First-principles data

La2RuSi in R3m, (11-20) surface, 4.2 Å film
functional: HSE06 hybrid DFT
remark: doubtful: it includes the strain energy of another functional's geometry
surface energy: 0.9 J/m2

(110) tetragonal GaAlSb2 surface in #122, 13.0 Å thick film
functional: DFT-LDA
remark: doubtful: it includes the strain energy of another functional's geometry
surface energy: 0.7 J/m2

CaF2 in Fm-3m, (311) surface, 11.5 Å film
functional: r2SCAN+rVV10
surface energy: 1.3 J/m2
experiment: CaF2 (Fm-3m): surface energy = 0.45 J/m² (298 K)

(010) monoclinic BaRh2Si2 surface in #14, 6.6 Å thick film
functional: PET-OMAD-S (machine-learned potential)
surface energy: 1.3 J/m2

UGe3 in Pm-3m, (111) surface, 4.8 Å film
functional: DFT (PBEsol)
surface energy: 1.5 J/m2

MgPt2Ga in P63/mmc, (11-20) surface, 10.6 Å film
functional: HSE06 hybrid DFT
remark: doubtful: it includes the strain energy of another functional's geometry
surface energy: 1.3 J/m2

(0001) trigonal Ba2Sr7 surface in #164, 12.3 Å thick film
functional: DFT (PBEsol)
surface energy: 0.5 J/m2

(100) tetragonal LaPtGa3 surface in #107, 8.7 Å thick film
functional: HSE06 hybrid DFT
remark: doubtful: it includes the strain energy of another functional's geometry
surface energy: 1.2 J/m2

(100) tetragonal IrPt3 surface in #129, 8.2 Å thick film
functional: optB88-vdW
remark: doubtful: it includes the strain energy of another functional's geometry
surface energy: 2.4 J/m2

W5Mo3 in R32, (10-10) surface, 8.2 Å film
functional: HISS
remark: doubtful: it includes the strain energy of another functional's geometry
surface energy: 4.1 J/m2

Ti2NbAl5 in I4/mmm, (100) surface, 7.8 Å film
functional: PET-OMat-S (machine-learned potential)
surface energy: 1.6 J/m2

(100) tetragonal MgAuZn2 surface in #139, 4.0 Å thick film
functional: r2SCAN meta-GGA
surface energy: 0.9 J/m2

(11-20) trigonal Ni7Cu2 surface in #162, 8.5 Å thick film
functional: EAM (force field)
surface energy: 3.2 J/m2

Sc5ZrSb6 in C2/m, (010) surface, 18.4 Å film
functional: DFT-LDA
remark: doubtful: it includes the strain energy of another functional's geometry
surface energy: 1.3 J/m2

(11-20) hexagonal YScCSe surface in #186, 7.2 Å thick film
functional: PET-OMat-S (machine-learned potential)
surface energy: 1.1 J/m2

(110) tetragonal Y3Pd2Al surface in #123, 7.3 Å thick film
functional: DFT (PBEsol)
surface energy: 1.2 J/m2

SrSnS2F in P4/nmm, (100) surface, 7.8 Å film
functional: r2SCAN meta-GGA
surface energy: 0.4 J/m2

(110) tetragonal Au5Cu3 surface in #123, 8.0 Å thick film
functional: AM05
remark: doubtful: it includes the strain energy of another functional's geometry
surface energy: 1.6 J/m2

(110) tetragonal Zr4NbPd3 surface in #123, 9.6 Å thick film
functional: HSE06 hybrid DFT
remark: doubtful: it includes the strain energy of another functional's geometry
surface energy: 1.6 J/m2

(11-20) trigonal Ni2AgAl3 surface in #156, 6.9 Å thick film
functional: EAM (force field)
surface energy: 1.2 J/m2

(010) orthorhombic MgHg4STe4 surface in #44, 9.1 Å thick film
functional: DFT (PBEsol)
surface energy: 0.2 J/m2

(100) orthorhombic Hf2IrSi2 surface in #71, 3.8 Å thick film
functional: r2SCAN+SOC
remark: doubtful: it includes the strain energy of another functional's geometry
surface energy: 2.6 J/m2

La3NPBi in P21/m, (010) surface, 4.3 Å film
functional: HSE06 hybrid DFT
remark: doubtful: it includes the strain energy of another functional's geometry
surface energy: 0.7 J/m2

(001) cubic PtBiS surface in #198, 6.3 Å thick film
functional: r2SCAN+SOC
remark: doubtful: it includes the strain energy of another functional's geometry
surface energy: 0.5 J/m2

(110) tetragonal cadmium(II) oxide surface in #140, 10.8 Å thick film
functional: MACE-MPA-0 (machine-learned potential)
surface energy: 0.5 J/m2
experiment: CdO (Fm-3m): mean surface energy = 0.5 J/m² (rough surface enthalpy from heat of dissolution of powder, heat of solution calorimetry)

(110) tetragonal Y5RuCu4 surface in #123, 9.6 Å thick film
functional: r2SCAN+SOC
remark: doubtful: it includes the strain energy of another functional's geometry
surface energy: 1.2 J/m2

(100) tetragonal Ni6SnTeSe surface in #107, 5.6 Å thick film
functional: HSE06 hybrid DFT
remark: doubtful: it includes the strain energy of another functional's geometry
surface energy: 0.9 J/m2

(0001) hexagonal Ru3Co surface in #194, 8.3 Å thick film
functional: DFT (PBEsol)
surface energy: 2.9 J/m2

CaGa4 in I4/mmm, (100) surface, 6.5 Å film
functional: PET-MAD-S 1.6 (machine-learned potential)
surface energy: 0.8 J/m2

(100) orthorhombic YGe surface in #62, 11.8 Å thick film
functional: DFT-LDA
remark: doubtful: it includes the strain energy of another functional's geometry
surface energy: 1.8 J/m2

(10-10) rhombohedral Mg2Ga surface in #155, 6.2 Å thick film
functional: HSE06 hybrid DFT
remark: doubtful: it includes the strain energy of another functional's geometry
surface energy: 0.7 J/m2

(110) monoclinic Ge2STe surface in #11, 13.1 Å thick film
functional: PET-OMAD-S (machine-learned potential)
surface energy: 0.3 J/m2